PBEsol predicts that the band of the Hf-O stretch of OH bonded to Hf (one mode per cell) at the reacting site after the step (O)2Hf(NEtMe)2* + H2O → (O)2Hf(NEtMe)(OH)* + HNEtMe (earlier: Hf(NEtMe)4 binds at O-H and loses NEtMe as HNEtMe, then the grafted group loses NEtMe as HNEtMe to another O-H) on OH-terminated amorphous SiO₂ (4.1 OH nm⁻²) (1.5 nm² cell) (remark: such values missed their lab check in r2SCAN+rVV10; one small patch, and a learned potential made the glass; the product may have lower forms; less sure, as it couples to atoms that were held) has a harmonic frequency of 684 cm-1. PBEsol gives the band of the rock of CH3 bonded to C (mixed with the bend of CH bonded to two C and Hf; the higher in wavenumber of 2 such; 2 modes per cell) at the reacting site after the step Si-H* + Hf(MeCp)2Me(OMe) → Si-Hf(MeCp)2(OMe)* + CH4 on H-saturated Si(100)-2×1 (two H per dimer, one on each Si) (1.2 nm² cell) (remark: the product may have lower forms) a harmonic vibrational frequency (intensity-weighted average) of 998 cm-1. HSE06 gives substitutional nitrogen adjacent to fluorine in an interstitial position in germanium-I (at the measured lattice, charge 0, C1 but nearly Cs symmetry, local vibrational mode: the 2nd highest of 4) (remark: the structure may be metastable in r2SCAN) an ω_harm (64-site cell, 1 k-point) of 599 cm-1. rev-vdW-DF2 predicts that the band of the bend of OH bonded to Ga and In (the 2nd highest in wavenumber of 3 such; one mode per cell) at the reacting site after the step O-H* + AlMe3 → O-AlMe2* + CH4 on OH-terminated amorphous InGaZnO₄ (6.9 OH nm⁻²) (1.2 nm² cell) (remark: such values missed their lab check in r2SCAN+rVV10; one small patch, and a learned potential made the glass; the product may have lower forms) has a harmonic frequency of 802 cm-1. r2SCAN+rVV10 predicts that the band of the antisymmetric Rh-O stretch of O bonded to C and three Rh (mixed with the skeletal bend at Rh bonded to O and 9 Rh; the lower in wavenumber of 2 such; one mode per cell) at the reacting site before the step OMe* + H* → MeOH (earlier: MeOH dissociates at a bond to H) on Rh(111) with no preadsorbed species (1.0 nm² cell) (remark: such values missed their lab check in r2SCAN+rVV10) has a harmonic frequency of 321 cm-1 and an ω_harm (D in place of H) of 309 cm-1. r2SCAN predicts that aluminum-site yttrium adjacent to hydrogen in an interstitial position in wurtzite aluminum nitride (charge -1, Cs symmetry, local vibrational mode: the 2nd highest of 3) has a harmonic vibrational frequency of 1531 cm-1 and a harmonic frequency with the defect's H replaced by D of 1105 cm-1. PBEsol predicts that the band of the antisymmetric N-C stretch of CH3 bonded to N (one mode per cell) at the reacting site after the step N-H* + SiMe3(NMe2) → N-SiMe2(NMe2)* + CH4 on β-Si₃N₄(0001) surface terminated with 6.0 NH₂ and 6.0 NH per nm² (1.5 nm² cell) (remark: such values missed their lab check in r2SCAN+rVV10; the product may have lower forms) has a harmonic frequency of 1192 cm-1. PBEsol gives C on S's site next to W on Mo's site in 2H-MoS2 (P63/mmc) (2H polytype, at the measured lattice, charge -1, Cs symmetry, local vibrational mode: the highest of 3, mainly a stretch of W-C) a harmonic vibrational frequency of 617 cm-1.